Compound; Symmetry; Theory; Result
F2FeNaO6P2; No. 14; r2SCAN+U; theoretical bandgap energy 2.94 eV
Ag2AlInO4; No. 164; r2SCAN; energy separation ΔE to the next valence band 0.00 eV
MgTiPtCu; F-43m; r2SCAN; "avg. Bader vol. (Mg) 5.2 Å³; avg. Bader vol. (Ti) 10.2 Å³; avg. Bader vol. (Pt) 27.7 Å³; avg. Bader vol. (Cu) 17.0 Å³"
KZnAuTe2; Cmme; r2SCAN+rVV10; "closest Au–Te contact distance 2.60 Å; closest Zn–Te contact distance 2.68 Å; closest K–Te contact distance 3.68 Å"
PrTbH2Cl4; P-6m2; r2SCAN+rVV10; "in-plane (ab) hole effective mass 3.6 mₑ; hole effective mass along [001] 8.3 mₑ"
Bi2CaCdK2; No. 72; r2SCAN shifted to the HSE06 gap + spin-orbit coupling; "zero-frequency electronic refractive index 3.20; optical permittivity ε_opt 10.2; index of refraction n for 589 nm light 3.18; Δn (long-wavelength limit) 0.340; birefringence (λ = 589 nm) 0.058; direct absorption onset at α = 1 μm⁻¹ 0.76 eV"
KO8ScW2; No. 15; r2SCAN; "electric field gradient Vzz at K -0.24 ×10²¹ V/m²; (Vxx − Vyy)/Vzz at the K site 0.96; unsigned quadrupole coupling constant (QCC) of K 0.345 MHz; maximum potassium nuclear quadrupole resonance (NQR) frequency 0.198 MHz; electric field gradient Vzz at Sc 3.95 ×10²¹ V/m²; (Vxx − Vyy)/Vzz at the Sc site 0.44"
BaO7Sn2Zn2; No. 139; r2SCAN; "electron occupation of the 5p subshell per barium atom 5.9; barycentre of the filled part of the Ba 5p band referenced to the valence band edge Ev -10.79 eV; electron occupation of the 3d subshell per zinc atom 10; barycentre of the filled part of the Zn 3d band referenced to the valence band edge Ev -4.57 eV; electron occupation of the 5s subshell per tin atom 0.6; barycentre of the filled part of the Sn 5s band referenced to the valence band edge Ev -6.84 eV"
BiK2ScTe4; No. 10; r2SCAN + spin-orbit coupling; "valence-band spin splitting Δv 0.00 meV; spin-splitting coefficient αVB 0.00 eV Å; conduction-band spin splitting 0.00 meV; spin-splitting coefficient α for conduction electrons 0.00 eV Å"
NpRb3S6U2; No. 12; HSE06; theoretical bandgap energy 0.32 eV
C11H14O5; P21; r2SCAN+rVV10; average volume per atom 8.5 Å³/atom
NaAc4AuO8; Cmmm; r2SCAN; "E_above_hull 0.0 meV/atom; cohesive energy (E_coh) 5.86 eV atom⁻¹; ρ_calc 8.98 g cm⁻³; formation energy with SOC -2.911 eV atom⁻¹"
Ni2SrZn; No. 160; r2SCAN; "interband ε2 at 3 eV 9.1; interband ε2 at 5 eV 2.6"
AuPt9Zr2; No. 123; r2SCAN; "electron occupation of the 4d subshell per zirconium atom 2.9; mean energy of the filled zirconium 4d states measured from the Fermi level -3.73 eV; electron occupation of the 5d subshell per platinum atom 9.0; mean energy of the filled platinum 5d states measured from the Fermi level -3.38 eV; electron occupation of the 5d subshell per gold atom 9.7; mean energy of the filled gold 5d states measured from the Fermi level -4.19 eV"
Mg8Au6Al; R-3; r2SCAN; incompressibility 78 GPa
Cl6K2NaRu; No. 12; r2SCAN+rVV10 shifted to the HSE06 gap; "theoretical absorption onset energy minus bandgap 0.21 eV; direct absorption onset at α = 10 μm⁻¹ 4.18 eV; direct-transition absorption coefficient α(589 nm) 0.92 per μm; ideal solar conversion efficiency of a 0.5 micron thick PV cell without phonon-assisted absorption 8.4 %"
Te4Y2Zn; No. 62; r2SCAN+rVV10; average electron effective mass 0.47 mₑ
ordered ScHf2.5Zr2.5; No. 12; r2SCAN; "electric field gradient Vzz at Sc -0.47 ×10²¹ V/m²; (Vxx − Vyy)/Vzz at the Sc site 0.07; unsigned quadrupole coupling constant (QCC) of Sc 2.52 MHz; maximum scandium nuclear quadrupole resonance (NQR) frequency 0.540 MHz"
Ag2Ba2Pd; No. 12; r2SCAN; "interband ε2 at 0.5 eV 32; interband ε2 at 0.75 eV 28; interband ε2 at 1 eV 19; interband ε2 at 1.25 eV 15; interband ε2 at 1.5 eV 13; interband ε2 at 2 eV 11"
AcB2K3O6; No. 164; r2SCAN; average electron effective mass 0.52 mₑ
La2P7Pd12; No. 147; r2SCAN; "reflectance at 450 nm 41 %; reflectance at 550 nm 45 %; reflectance at 633 nm 53 %; reflectance at 650 nm 55 %"
Tl2HgSnS4; I-42m; r2SCAN+rVV10; "in-plane (ab) hole effective mass 0.48 mₑ; hole effective mass along [001] 1.6 mₑ"
Co2Hf2Ir; No. 127; r2SCAN; theoretical band gap including spin-orbit coupling 0.00 eV
Rh5Ge2Si; Pbam; r2SCAN; "electron occupation of the 4d subshell per rhodium atom 8.4; mean energy of the filled rhodium 4d states measured from the Fermi level -2.93 eV; electron occupation of the 4s subshell per germanium atom 1.3; mean energy of the filled germanium 4s states measured from the Fermi level -9.94 eV; electron occupation of the 4p subshell per germanium atom 2.6; mean energy of the filled germanium 4p states measured from the Fermi level -4.74 eV"